First-principles data

monoclinic CuAl (C2/m, No. 12), F at a vacancy of Cu near Cu on Al's site, replacing one 2d Al atom, cell with β = 125°; PBEsol (remark: not checked against measurements); formation energy relative to that of off-center F on Al's site, at the 2d Al site: -0.63 eV